Simulation summary

Ag2Se [Cmcm]
functional: LDA
remark: doubtful: it includes the strain energy of another functional's geometry
energy difference ΔE with respect to the P212121 phase: 34.01 meV per atom